Simulation summary

compound  symmetry  theory  result
Tl3Y2SbS6  C2/m  r2SCAN+rVV10  stiffness matrix element C44 30.5 GPa; stiffness matrix element C55 30.4 GPa; stiffness matrix element C66 33.5 GPa; stiffness matrix element C15 -13.4 GPa; stiffness matrix element C25 13.5 GPa; stiffness matrix element C35 0.0 GPa
Y2Ru2Si2B  C2/m  r²SCAN  stiffness matrix element C11 192 GPa; stiffness matrix element C12 92.0 GPa; stiffness matrix element C13 79.2 GPa; stiffness matrix element C22 254 GPa; stiffness matrix element C23 81.1 GPa; stiffness matrix element C33 214 GPa
Li8GeO6  P63cm  r²SCAN  stiffness matrix element C11 153 GPa; stiffness matrix element C12 46.7 GPa; stiffness matrix element C13 46.3 GPa; stiffness matrix element C33 147 GPa; stiffness matrix element C44 63.6 GPa
Li3YSe3  R-3  r²SCAN  stiffness matrix element C15 -3.6 GPa
La2Ir3ZnGa4  P-4m2  r²SCAN  stiffness matrix element C11 143 GPa; stiffness matrix element C12 113 GPa; stiffness matrix element C13 115 GPa; stiffness matrix element C33 161 GPa; stiffness matrix element C44 38.0 GPa; stiffness matrix element C66 8.9 GPa
Ba8AuN2  C2/m  r2SCAN+rVV10  stiffness matrix element C46 1.0 GPa
SrCu(SO4)2  P-1  r²SCAN  stiffness matrix element C44 30.0 GPa; stiffness matrix element C55 39.4 GPa; stiffness matrix element C66 40.0 GPa; stiffness matrix element C14 -12.2 GPa; stiffness matrix element C15 -2.6 GPa; stiffness matrix element C16 6.8 GPa
Y3Cu2Ag4  C2/m  r²SCAN  stiffness matrix element C11 89.8 GPa; stiffness matrix element C12 77.3 GPa; stiffness matrix element C13 60.8 GPa; stiffness matrix element C22 114 GPa; stiffness matrix element C23 76.1 GPa; stiffness matrix element C33 86.8 GPa
MoRu5  Cm  r²SCAN  stiffness matrix element C46 -3.9 GPa
Ga2SeS2  Cc  r²SCAN  stiffness matrix element C11 55.0 GPa; stiffness matrix element C12 23.4 GPa; stiffness matrix element C13 12.4 GPa; stiffness matrix element C22 75.1 GPa; stiffness matrix element C23 17.3 GPa; stiffness matrix element C33 106 GPa
SmFeB4  Pbam  r²SCAN  stiffness matrix element C44 162 GPa; stiffness matrix element C55 166 GPa; stiffness matrix element C66 204 GPa
Ag2AlSbS4  P1  r²SCAN  stiffness matrix element C11 46.3 GPa; stiffness matrix element C12 43.0 GPa; stiffness matrix element C13 39.3 GPa; stiffness matrix element C22 68.4 GPa; stiffness matrix element C23 45.7 GPa; stiffness matrix element C33 73.2 GPa
Ba2Co2Ge2N  P-1  r²SCAN  stiffness matrix element C44 27.8 GPa; stiffness matrix element C55 24.5 GPa; stiffness matrix element C66 27.1 GPa; stiffness matrix element C14 -2.2 GPa; stiffness matrix element C15 -4.2 GPa; stiffness matrix element C16 -15.5 GPa
Mg2ZrZn  P4mm  r²SCAN  stiffness matrix element C11 106 GPa; stiffness matrix element C12 40.2 GPa; stiffness matrix element C13 43.5 GPa; stiffness matrix element C33 85.7 GPa; stiffness matrix element C44 65.0 GPa; stiffness matrix element C66 33.6 GPa
Au7P10I  P-31m  r²SCAN  stiffness matrix element C11 151 GPa; stiffness matrix element C12 48.8 GPa; stiffness matrix element C13 47.6 GPa; stiffness matrix element C33 268 GPa; stiffness matrix element C44 21.7 GPa; stiffness matrix element C15 4.6 GPa
Rh2Ga5  C2/c  r²SCAN  stiffness matrix element C11 193 GPa; stiffness matrix element C12 58.0 GPa; stiffness matrix element C13 93.8 GPa; stiffness matrix element C22 207 GPa; stiffness matrix element C23 81.1 GPa; stiffness matrix element C33 183 GPa
HfZrIn2  Cmmm  r²SCAN  stiffness matrix element C44 84.2 GPa; stiffness matrix element C55 35.1 GPa; stiffness matrix element C66 84.0 GPa
Y2Au5Zn5  Pmmm  r²SCAN  stiffness matrix element C11 199 GPa; stiffness matrix element C12 76.9 GPa; stiffness matrix element C13 91.2 GPa; stiffness matrix element C22 172 GPa; stiffness matrix element C23 85.0 GPa; stiffness matrix element C33 166 GPa
SrMg9Al3  C2/m  r²SCAN  stiffness matrix element C11 79.7 GPa; stiffness matrix element C12 26.1 GPa; stiffness matrix element C13 26.7 GPa; stiffness matrix element C22 79.3 GPa; stiffness matrix element C23 23.9 GPa; stiffness matrix element C33 82.9 GPa
Ti8CoPd3  P4/mmm  r²SCAN  stiffness matrix element C11 243 GPa; stiffness matrix element C12 86.5 GPa; stiffness matrix element C13 126 GPa; stiffness matrix element C33 179 GPa; stiffness matrix element C44 87.4 GPa; stiffness matrix element C66 69.2 GPa
Mn4CuZnN2  Amm2  r²SCAN  stiffness matrix element C44 89.4 GPa; stiffness matrix element C55 79.3 GPa; stiffness matrix element C66 74.8 GPa
Sr3Ca2Al5Sn  P-6m2  r²SCAN  stiffness matrix element C11 74.5 GPa; stiffness matrix element C12 23.4 GPa; stiffness matrix element C13 22.0 GPa; stiffness matrix element C33 80.7 GPa; stiffness matrix element C44 19.3 GPa
MgPt3O6  Cmmm  r²SCAN  stiffness matrix element C44 31.3 GPa; stiffness matrix element C55 71.2 GPa; stiffness matrix element C66 122 GPa
In3AsTe3  Cm  r2SCAN+rVV10  stiffness matrix element C11 68.3 GPa; stiffness matrix element C12 12.9 GPa; stiffness matrix element C13 19.7 GPa; stiffness matrix element C22 67.2 GPa; stiffness matrix element C23 22.4 GPa; stiffness matrix element C33 56.8 GPa